{"formula": "GaN(0001) with three Cl for every four top Ga atoms", "case": "recoil ejection of N from the surface, single recoil event of 12.44 eV, N knocked outward at 0° to the surface normal, starting 2.76 Å below the highest atom, 4 N-Ga bonds to the substrate, 1.05 nm² supercell at 0 K", "xc": "r2SCAN molecular dynamics", "outward z-displacement of N at time 49.71 fs [Å]": 3.56, "outward z-displacement of N at time 64.56 fs [Å]": 4.08, "outward z-displacement of N at time 76.51 fs [Å]": 4.51, "outward z-displacement of N at time 90.89 fs [Å]": 5.02}
{"formula": "initially bare Cu(110), then modified (added N: 5.6 per nm²)", "case": "recoil ejection of N from the surface, kick along the outward normal to the N atom, which has 4 N-Cu bonds to the surface and is outermost, 0.72 nm² cell at 0 K, one trajectory after a recoil of 5.747 eV", "xc": "r2SCAN molecular dynamics", "outward z-displacement of N at time 104.04 fs [Å]": 3.53}